First-principles data

Calculations on Na₂InAlS₄ [#82] with r2SCAN+rVV10 yield a lowest optical phonon frequency ω_opt(Γ) of 93 cm⁻¹, a top of the phonon spectrum at Γ with the LO–TO correction applied of 492 cm⁻¹ and an average polar-mode frequency ⟨ω⟩ of 180 cm⁻¹.